With r²SCAN, we obtain for an ordered alloy formed by replacing 1 out of every 16 W atoms with Hf in W (space group Im-3m, cubic) (uncharged W$_{15}$Hf ordered cell, symmetry Pm-3m, pulled along [100] under uniaxial stress) a relative change in volume ΔV/V$_0$ under 1% tensile strain of 0.5 %, a relative change in volume ΔV/V$_0$ under 2.5% tensile strain of 1.2 %, a relative change in volume ΔV/V$_0$ under 5% tensile strain of 2.3 %, a relative change in volume ΔV/V$_0$ under 7.5% tensile strain of 3.3 %, a relative change in volume ΔV/V$_0$ under 10% tensile strain of 4.1 % and a relative change in volume ΔV/V$_0$ under 12.5% tensile strain of 4.9 %.
With DD-RSH-CAM, we obtain for interstitial Fe in cubic Dy$_2$O$_3$ (remark: a lower state may be missing; less sure for a partly filled d or f shell; the host's gap may be too wide; this method missed its lab check) an ε(−/0) − E$_v$ of 6.53 eV and an E$_c$ − ε(−/0) of 0.20 eV.